Simulation summary

Q: What does r2SCAN give for Ca2AlGeP in P21/m, No. 11?
A: The bulk modulus is 54 GPa.

Task: estimate the r2SCAN result for La5Au4In in P4/mmm, No. 123.
Answer: elastic constant (C11) 91.1 GPa, elastic constant (C12) 50.9 GPa, elastic constant (C13) 56.6 GPa, elastic constant (C33) 91.9 GPa, elastic constant (C44) 21.0 GPa and elastic constant (C66) 24.9 GPa

Q: What does r2SCAN+rVV10 give for C9H23N3Si in P-1, No. 2?
A: The electrons per atom (filled shells, N 2p) is 3.4, the band centre from the valence band top (filled shells, N 2p) is -3.77 eV, the electrons per atom (filled shells, H 1s) is 0.7, the band centre from the valence band top (filled shells, H 1s) is -5.17 eV, the electrons per atom (filled shells, Si 3p) is 1.5 and the band centre from the valence band top (filled shells, Si 3p) is -3.21 eV.

Q: What does r2SCAN give for TiMnGa2 in P4/mmm, No. 123?
A: The electrons per atom (filled shells, Ti 3d) is 3.0, the band centre from the Fermi level (filled shells, Ti 3d) is -1.71 eV, the electrons per atom (filled shells, Mn 3d) is 5.6, the band centre from the Fermi level (filled shells, Mn 3d) is -2.70 eV, the electrons per atom (filled shells, Ga 4s) is 1.1 and the band centre from the Fermi level (filled shells, Ga 4s) is -7.01 eV.

Task: estimate the r2SCAN+U+rVV10 result for FeC6O4Cl2·3H2O in C2/c, No. 15.
Answer: elastic constant (C11) 41.7 GPa, elastic constant (C12) 19.5 GPa, elastic constant (C13) 24.7 GPa, elastic constant (C22) 37.5 GPa, elastic constant (C23) 18.1 GPa and elastic constant (C33) 52.1 GPa

Q: What does r2SCAN give for MgCd(NO2)4·2H2O in C2/c?
A: The electron density of states mass is 12 m_e, the effective density of conduction states at 300 K is 1e+21 per cm³, the distance to the next conduction band is 0.00 eV, the hole mass is 9.8 m_e, the hole density of states mass is 12 m_e and the effective density of valence states at 300 K is 1.1e+21 per cm³.

Q: What does r2SCAN give for La(SH)S in P21/m?
A: The mean Bader basin volume (La) is 21.5 Å³, the mean Bader basin volume (H) is 6.8 Å³ and the mean Bader basin volume (S) is 30.6 Å³.

Task: estimate the r2SCAN result for Cu4Au4Sn in I4/m, No. 87.
Answer: absorption of a small sphere in water (400 to 700 nm) 20 μm²/μm³ and absorption of a small sphere in water (700 to 1350 nm) 2.5 μm²/μm³